Computed values

| formula | symmetry | case | theory | lattice constant a [Å] | lattice constant c [Å] | mean distance from the doped site to its 4 nearest neighbours [Å] | change in volume per atom [%] |
|---|---|---|---|---|---|---|---|
| InGaAs2 | P3m1 | Pb at the Ga position, 1 out of 9 | GGA-PBEsol | 4.186 | 6.860 | 2.767 | 2.300 |